Calculated properties

At the PBEsol level, tetragonal Pt1 Se3 Te1 Zn3 (P4/mmm) shows a cell volume per atom of 19.0 Å^3/atom.

At the PBE level, anti-NiAs-type NbN (ε_biax = +1.6% in the (0001) plane) shows a (0001) out-of-plane strain of -0.789 %.